First-principles data

In6S7 (space group P21/m), wavelength: 2000 by HSE06 with independent particles => absorption coefficient at 2000 nm on HSE06's bands 0 per μm, electronic permittivity by independent particles on HSE06's bands 8.09